Computed values

AgPSe [#62] by DFT-PBEsol -> density of states within about 0.4 eV of the Fermi energy 0.162 states/eV per atom, Hill shear modulus 16.49 GPa, E_Hill 45.23 GPa, νH 0.371, vL (polycrystal) 3.831 km/s, polycrystalline shear wave velocity 1.734 km/s
Tl2BaPtO4 [#119] by DFT-HSE06 -> formation energy per atom -0.90 eV/atom
Cu3In [Pm-3m] by DFT-HSE06 -> density of states within about 0.2 eV of the Fermi energy 0.237 states/eV per atom, mean magnitude of the group velocity on the Fermi surface 13.93 10⁵ m/s
LiAgPb2I6 [R3] by DFT-HSE06 -> calculated band-gap energy 3.17 eV